Simulation summary

Task: estimate the r2SCAN meta-GGA result for Y4C7 (P21/c).
Answer: root-mean-square displacement of Y along one axis at 0 K 0.037 Å and root-mean-square displacement of C along one axis at 0 K 0.058 Å